Computed values

## c-elemental silicon, Ge$_\text{Si}$-N$_\text{i}$ associate, net spin 1 μB at charge 0 and 0 μB at charge -1, in a metastable form at charge -1
r2SCAN results
remark: one charge would lose its carrier to a band
mass-weighted structural difference ΔQ = (Σ m$_i$ ΔR_i²)^½ between charge states 0 and -1: 2.10 amu^½ Å
largest shift in atomic position between the relaxed 0 and -1 charge states: 0.27 Å

## polar orthorhombic ZrO$_2$ (space group Pca2_1) with 3.12% of the cations replaced by Zn and 3.12% by Mo, stress-free, one quasi-random Zr30ZnMoO64 cell, uniform polarization reversal with the polar and spacer layers swapping roles
r2SCAN+rVV10 results
mean anion travel with respect to the cation sublattice: 0.557 Å
effective anion charge averaged over the switching path: -1.98 e

## alpha-aluminium oxide (space group R-3c), Ga$_\text{Al}$-H$_\text{i}$ associate, net spin 1 μB at charge -2 and 0 μB at charge -3, in a metastable form at charge -2
r2SCAN + one-dimensional multiphonon theory with HSE06 coupling results
remark: it has rearranged away from the named sites; the pair isn't bound at some charges; such values missed their lab check badly, and real capture can be far faster
σ$_n$(T = 300 K) for direct multiphonon capture of an electron at a defect of charge -2: 8.7e-20 cm²

## monoclinic-phase HfO$_2$ (P21/c) with 6.25% of anion sites occupied by S, stress-free, Hf32O60S4 cell
r2SCAN+rVV10 results
calculated density: 10.120 g/cm³
effective polar phonon frequency: 322 1/cm

## cubic RuTi (space group Pm-3m), Au diffusing by the vacancy mechanism, on Ru's site, paired with a vacancy of Ru
RPBE on r2SCAN geometries results
remark: not checked against measurements; an upper bound; activation energies built on it missed their lab check
migration energy for three-dimensional diffusion: 3.78 eV
highest transition-state energy among the impurity hops, referenced to the ground-state impurity–vacancy complex: 3.57 eV

## Ga-Zn-O in the amorphous phase (Ga:Zn at. ratio 1:5), H atom (neighbours Zn at 1.61 Å (which has 3 O), Zn at 1.64 Å (3 O); nearest O at 2.53 and 2.78 Å) at an O vacancy holding two H (charge 0; as two H on metals; the missing O was bonded to 4 Zn; nearest metals Zn at 1.6 Å, Zn at 2.1 Å, Zn at 2.1 Å, Zn at 2.7 Å and Zn at 3.5 Å)
LAK on r2SCAN geometries results
remark: such values missed their lab check, which had only other elements; a learned potential made the glass; includes a lasting rearrangement of the glass
²H quadrupole coupling C_Q (eQV_zz/h): 0.089 MHz
η$_Q$: 0.24

## zircon-type ZrSiO$_4$, F$_\text{O}$-V$_\text{O}$ associate, charge +3, atom: Zr with 7 O at 2.10 to 2.29 Å and 1 F at 2.22 Å, 2.2 Å from the defect
PBEsol ΔSCF on r2SCAN geometries results
remark: such values missed their lab check, which had only other elements
Zr 3d core-level shift relative to the perfect crystal: 0.87 eV

## amorphous In-Ga oxide (In:Ga = 1:1), O atom (bonded to 2 In and 1 Ga; 2.97 Å from the defect) at interstitial H (charge +1; as a hydroxyl; nearest metals Ga at 2.5 Å, In at 2.7 Å, In at 2.7 Å, Ga at 2.8 Å and In at 3.1 Å)
HSE06 on r2SCAN geometries results
remark: such values missed their lab check; a learned potential made the glass
C_Q(¹⁷O): 4.74 MHz

## diffusion of the Al vacancy along the coincidence interface of IrAl(110) with O-terminated α-quartz SiO2(0001), matched at 10:6 surface cells, rotated by 0°, SiO2 strained by 1.4% and -0.6%
RPBE results
remark: the same calculation in r2SCAN missed its lab check; an idealized interface
activation energy for migration along [001]: 2.42 eV
activation energy for migration along [1-10]: 1.93 eV
migration barrier along the easiest direction, referenced to bulk: -0.29 eV
migration barrier in the easiest direction minus the bulk's, plus the segregation energy: 1.14 eV

## cubic yttrium(III) oxide, Sc$_\text{Y}$, charge +1, spin 1/2, on the Y site with 6 O at a mean 2.28 Å, about C1 symmetry, nucleus: Y with 6 O at 2.16 to 2.64 Å, 2.64 Å from the atom with the most spin
HSE06 results
local spin population from Voronoi analysis: -0.001 electrons
local s-channel spin population (PAW-sphere projection): -0.002 electrons
l = 1 component of the spin population in the atom's PAW sphere: 0.003 electrons
integrated d spin density inside the atomic PAW sphere: -0.005 electrons
f-orbital spin population in the atom's PAW sphere: 0.004 electrons

## baddeleyite (zirconium oxide), F$_\text{O}$, on the O site with 3 Zr neighbours at a mean 2.09 Å, net spin 0 μB at charge +1 and 1 μB at charge 0
HISS results
remark: from an extrapolated curve; such barriers missed their lab check, and real ones can be far lower
classical barrier for electron capture at charge state +1 (configuration-coordinate diagram): 0.08 eV
E$_b$ (Marcus), electron capture, q = +1: 0.10 eV

## cubic cobalt disilicide (CoSi$_2$) (space group Fm-3m), brittle cleavage along a (111) sheet of Cr solutes occupying Co lattice sites, fluorite-type structure, 2.05 Cr per nm² or 1 per 4 primitive cells of the plane, neutral cell, cut between atomic planes 1.53 Å apart, with Si outermost on both sides
r2SCAN+rVV10 on r2SCAN geometries results
remark: not checked against measurements
relaxed ΔW$_{sep}$ per Cr atom (bulk-to-surface E$_{seg}$, negative if embrittling): -0.76 eV
relative change in relaxed cleavage energy compared with the pristine crystal: -6.5 %
energy per unit cross-sectional area to cleave into two relaxed surfaces: 3.59 J/m2

## luzonite Ga3AlAs4 (space group P-43m), Ni on Ga's site, an ordered alloy
r2SCAN results
Bader charge on Ni for defect charge state q = 0: 0.38 e
Bader charge on Ni for defect charge state q = -1: 0.39 e
Bader charge on Ni for defect charge state q = -2: 0.20 e

## reaction Sc(MeCp)3* → Sc(MeCp)2* + (MeCp)* on Al/Sc-terminated Al3Sc(111) precovered with 15.3 Al per nm², 2.03 nm² cell
RPBE//rev-vdW-DF2 results
remark: the barrier may be too high, as the path starts above the reactants' lowest state; only an estimate, as no saddle converged
transition-state energy referenced to the vapor-phase reactant: 1.53 eV

## rutile TiO2 (space group P42/mnm), Ir on Ti's site, charge +3, spin 1, about D2h symmetry, nucleus: O with 1 Ir at 1.89 Å and 2 Ti at 2.10 Å, 1.89 Å from the atom with the most spin, mean of 2 alike
PBEsol on HSE06 geometries results
remark: the ground state is unsure
isotropic part of the ¹⁷O hyperfine tensor: 0.95 MHz
axial component of the ¹⁷O hyperfine tensor, (A∥ − A$_{iso}$)/2: 5.05 MHz
nuclear quadrupole coupling constant of ¹⁷O: 2.98 MHz
local spin population from Voronoi analysis: 0.014 electrons

## the aqueous equilibrium [Hf(OH)6]²⁻ + C6H6O ⇌ [Hf(C6H5O)(OH)5]²⁻ + H2O, ligand, in any protonation state: phenolate
ωB97M-V/C-PCM//B3LYP-D4 with no outer waters results
remark: not checked against measurements, and ωB97M-V/SMD's mean absolute error on binding constants is 9.3 log units
log10 equilibrium constant (25 °C): 3.6

## Cl-for-NH$_2$ exchanged GaN(10-10) at 4.1 per nm², with one NH$_2$ on each top Ga and one H on each top N before the exchange, 0.99 nm² cell
r2SCAN+rVV10 results
mean QTAIM (Bader) atomic charge in the starting surface, surface Ga subsequently bonded to 1 added Cl: 1.69 e
final-state mean Bader charge of surface gallium bonded to 1 added Cl: 1.67 e
mean d(Ga–N) of intact back bonds, pre-modification, surface Ga receiving 1 added Cl: 1.954 Å
mean bond distance from surface Ga carrying 1 added Cl to its back-bonded N neighbours, intact bonds, after modification: 1.927 Å

## amorphous In-Ga oxide (In:Ga = 1:2), Ga atom (bonded to 5 O; 3.65 Å from the defect) at interstitial H (charge +1; as a hydroxyl; nearest metals Ga at 2.4 Å, In at 2.8 Å, Ga at 2.8 Å, In at 3.0 Å and Ga at 3.1 Å)
HSE06 on r2SCAN geometries results
remark: such values missed their lab check; a learned potential made the glass
nuclear quadrupole coupling constant C_Q of ⁷¹Ga: 18.9 MHz

## layer of (001)-oriented m-HfO$_2$ with an amorphous SiO$_2$ underlayer, O atom (bonded to 1 H at 0.96 Å, 1 Si at 1.67 Å and 1 Hf at 2.43 Å; bonded to the added H; 1.0 Å into the amorphous SiO2 from the interface) at interstitial H (charge +1; 1.3 Å into the amorphous SiO2 from the interface) in a stack
r2SCAN ΔSCF on HSE06 geometries results
remark: atoms' shifts narrowly missed their lab check; one small model of the interface; includes this model's interface dipole
O 1s BE shift vs. the mean BE inside defect-free m-HfO$_2$: 3.53 eV

## amorphous indium gallium zinc oxide with an atomic ratio of In:Ga:Zn = 2:3:1, In atom (with a share of the trapped electrons; neighbours O at 2.15, 2.20, 2.33 and 2.57 Å; nearest metal In at 2.88 Å; 3.06 Å from the defect) at interstitial H (charge -1; as a hydroxyl; nearest metals Ga at 2.4 Å, Ga at 2.8 Å, Zn at 2.8 Å, In at 2.9 Å and In at 3.1 Å)
LAK on r2SCAN geometries results
remark: such values missed their lab check, which had only other elements; a learned potential made the glass; it may ionize in a larger cell; metals trap two of the electrons, and in HSE06 such forms are almost never as stable as charge +1; includes a lasting rearrangement of the glass
¹¹⁵In nuclear quadrupole coupling constant (C_Q): 197 MHz
η$_Q$: 0.83

## reaction CCC* → C2* + C* on Al-terminated D023-ZrAl3(110)
harmonic transition-state theory on r2SCAN+rVV10//rev-vdW-DF2 results
remark: the same calculation in rev-vdW-DF2 missed its lab check on barriers; the surface itself rearranges
lg(k$_{fwd}$/s⁻¹) at 200 °C: -11.9
lg(k$_{fwd}$/s⁻¹) at 300 °C: -7.5
lg(k$_{fwd}$/s⁻¹) at 400 °C: -4.4
log10 k$_b$ (s⁻¹ per site, unit coverages) at 300 °C: 5.0

## wurtzite ZnO (space group P63mc), S on O's site next to a vacancy of Zn, charge -2, Cs symmetry, atom: the defect's S, with 3 Zn as neighbours
r2SCAN results
largest wavenumber from the one-atom partial Hessian (rest of the lattice frozen): 327 1/cm
middle principal Einstein frequency of the atom with the rest of the lattice held fixed: 318 1/cm
single-atom vibrational frequency in the softest direction with all other atoms frozen: 263 1/cm

## gaseous MoOCl, name: chlorooxomolybdenum
binary-encounter-Bethe (BEB) theory on G0W0 levels//ωB97X-D3(BJ) results
remark: not checked against measurements
10 eV total electron ionisation (EI) cross-section: 0.137 Å²
12 eV total electron ionisation (EI) cross-section: 0.514 Å²
15 eV total electron ionisation (EI) cross-section: 1.86 Å²
20 eV total electron ionisation (EI) cross-section: 4.23 Å²
30 eV total electron ionisation (EI) cross-section: 7.18 Å²
50 eV total electron ionisation (EI) cross-section: 9.49 Å²

## Ga-Zn-O in the amorphous phase (Ga:Zn at. ratio 5:1), Ga atom (with a share of the trapped electrons; neighbours O at 1.89, 1.91 and 1.96 Å; nearest metal Ga at 2.50 Å; 1.57 Å from the defect) at an O vacancy (charge 0; the missing O was bonded to 3 Ga; nearest metals Ga at 1.6 Å, Ga at 1.6 Å, Ga at 2.9 Å, Zn at 3.7 Å and Ga at 3.7 Å)
LAK on r2SCAN geometries results
remark: such values missed their lab check; a learned potential made the glass
nuclear quadrupole coupling constant C_Q of ⁷¹Ga: -29.7 MHz
η$_Q$: 0.34

## N2O adsorbed on Rh(111) precovered with 1.3 hfac per nm², 1.57 nm² cell, hfac: hexafluoroacetylacetonate
rev-vdW-DF2 results
remark: this method missed its lab check on clean surfaces; the clean surface's cell may differ in width
E$_{ads}$ − E$_{ads}$(clean surface), positive if weaker: 0.11 eV

## CH2 adsorbed on α-cristobalite SiO2(101) with 2.4 OSiMe3 and 2.4 OH per nm², coverage 0.61 per nm², intact
r2SCAN+rVV10 results
remark: not checked against measurements; distant slab atoms move, so it may depend on the cell's size; one of several forms of this termination; at best metastable, as a reacted form is lower in r2SCAN+rVV10
adsorption energy, defined as E(adsorbate/surface) − E(surface) − E(free adsorbate): -0.25 eV

## H at an interstitial site in amorphous In-Sn-Zn oxide (In:Sn:Zn = 1:1:1 at. ratio), mean over 3 sites with 2 In + 1 Sn around the hydroxyl's O
HSE06 results
remark: a learned potential made the glass; not checked against measurements
smallest single-jump barrier for the proton to move to another O, charge +1: 0.67 eV

## reaction SiH3CH3* → CH3* + SiH3* on Si-terminated tetragonal WSi2(112) precovered with 4.8 CH3 per nm², 1.24 nm² cell
r2SCAN+rVV10//rev-vdW-DF2 results
remark: the same calculation in rev-vdW-DF2 missed its lab check on clean surfaces' barriers; the surface itself rearranges; the layer rearranges into a higher form than its reference, and a lower one may exist; DFT didn't follow the whole path; further bonds break past the saddle
transition-state energy relative to the adsorbed reactant: 1.74 eV
reverse E$_a$ relative to isolated adsorbed products: 0.96 eV
transition-state energy referenced to the vapor-phase reactant: 1.51 eV
TS energy shift, covered minus clean surface, gas-referenced: 0.64 eV

## gaseous CF2=CFCH=CH2, name: 1,1,2-trifluoro-1,3-butadiene
binary-encounter-Bethe (BEB) theory on G0W0 levels//ωB97X-D3(BJ) results
remark: not checked against measurements
electron kinetic energy at the ionisation cross-section peak (E$_{peak}$): 95 eV

## adsorbate-free GaAs(001) with the c(4×4)α structure, reaction Si2H6(g) → SiH3* + SiH3* (dissociative adsorption; SiH3 goes to the Ga atom and SiH3 to the As atom) at the two atoms of one dimer (bare Ga and bare As), the dimer is the middle one of its block, 1.28 nm² cell
r2SCAN+rVV10 results
Si-Ga bond length of the newly formed bond in the product: 2.38 Å
Si-As bond length of the newly formed bond in the product: 2.36 Å

## beta-Ga2O3 (space group C2/m, no. 12), Ga-site Tc, net charge +1, electron spin 3/2, host Ga site with 6 bonds to O averaging 2.00 Å, symmetry close to Cs
r2SCAN on HSE06 geometries results
N↑ − N↓ summed over all Ga atoms: 0.07 electrons
N↑ − N↓ summed over all O atoms: 0.56 electrons
N↑ − N↓ summed over all Tc atoms: 2.37 electrons

## In-Zn-O in the amorphous phase (In:Zn at. ratio 1:2), O atom (bonded to 2 In and 2 Zn; 3.51 Å from the defect) at an O vacancy (charge 0; the missing O was bonded to 1 In and 3 Zn; nearest metals Zn at 1.6 Å, In at 1.6 Å, Zn at 2.2 Å, Zn at 2.8 Å and In at 3.3 Å)
LAK on r2SCAN geometries results
remark: such values missed their lab check; a learned potential made the glass; it may ionize in a larger cell
C_Q(¹⁷O): -2.62 MHz